With HSE, we obtain for V₃CuN (Pm3̄m) a bulk modulus of 243 GPa. With SevenNet-l3i5 (machine-learned potential), we obtain for LaYCo₂Ge₂Si₄ (Amm2) a bulk modulus of 114 GPa. With PET-OMat-S (machine-learned potential), we obtain for CaSnN2 (I-42d) (remark: doubtful: it relaxed to a cell whose proportions differ from the given one's by over 8%) a bulk modulus of 83 GPa. Calculations on K₂PbF₂Cl₂ (I4/mmm) with SevenNet-l3i5 (machine-learned potential) yield a bulk modulus of 23 GPa. Calculations on BaO (P63/mmc) (started as wurtzite) with GGA-PBEsol yield a bulk modulus of 63 GPa. Measurements on BaO (halite, Fm-3m) find a bulk modulus of 66.2 GPa (298 K, isothermal, K' fixed at 5.7). With SevenNet-l3i5 (machine-learned potential), we obtain for Mg₆SO₃Se₂ (P1) a bulk modulus of 63 GPa. Calculations on AgCdAlTe₃ (Cm) with PET-OMat-S+D3(BJ) (machine-learned potential) yield a bulk modulus of 44 GPa. With GGA-PBEsol, we obtain for Rb₂ThPbS₄ (P2/m) a bulk modulus of 40 GPa.